[r2SCAN] amorphous InGaZnO4 cooled from the melt at 3 K/ps, O atom (bonded to 1 Ga and 2 Zn; to 1 In, 1 Ga and 2 Zn without the defect; 3.30 Å from the defect) at an O vacancy (charge +2; the missing O was bonded to 2 In, 1 Ga and 1 Zn; nearest metals In at 2.3 Å, Zn at 2.4 Å, In at 2.4 Å, Ga at 2.7 Å and Zn at 3.2 Å) (remark: such values missed their lab check; a learned potential made the glass): C_Q(¹⁷O) = -5.18 MHz, asymmetry ηQ of the quadrupole coupling tensor = 0.57